First-principles data

When aqueous-phase [Ge(H2O)4]2+ (seesaw, singlet) is calculated with B3LYP-D4/C-PCM with 12 explicit outer waters, the mean Ge–O(water) bond distance is 2.159 Å, the total number of HBs donated to the outer solvating waters is 8 and the n_HB accepted from outer-shell waters is 2.